[hybrid DFT (HSE06)] Er2TeSe2 (Immm) (remark: 4f levels left out): calculated band gap = 2.0 eV
[hybrid DFT (HSE06)] Ca2MnO3 (P-3m1): calculated band gap = 4.3 eV
[r2SCAN+rVV10] Tl2Pb2US6 (C2/m): calculated band gap = 1.2 eV
[hybrid DFT (HSE06)] HgPdF4 (P21/c): calculated band gap = 2.5 eV
[r2SCAN+rVV10] C12H13CdNO6S2 (P21): calculated band gap = 4.0 eV
[DFT (r2SCAN)] RaSrHfZrO6 (P21/m): calculated band gap = 4.1 eV
[hybrid DFT (HSE06)] CdCr2Se3S (Imm2): calculated band gap = 1.3 eV
[hybrid DFT (HSE06)] C4H5CoN9 (P21/c): calculated band gap = 3.1 eV